Computed values

r2SCAN predicts that triclinic CuClI (space group P1, No. 1) (P1-type order, 50% pairs of dissimilar atoms) (remark: doubtful: it includes the strain energy of another functional's geometry) has an energy measured from that of the P1̄ ordering with an unlike-pair fraction of 54% of 10.28 meV per atom.